Computed values

TiAlN2 [I41/amd], S trapped at a vacancy of Ti, S next to 2 N, one Al atom moved from its own site to a site of Ti | r2SCAN (remark: not checked against measurements; the small cell strains the interstitial, raising its energy; the lone vacancy reconstructs, with one Al atom moved from its own site to a site of Ti) | binding energy E$_{b}$ between the vacancy and the S interstitial (zero-point vibrations omitted, positive if binding is favourable): 1.39 eV | vacancy trapping energy of interstitial sulfur with zero-point correction (positive when trapping is favorable): 1.39 eV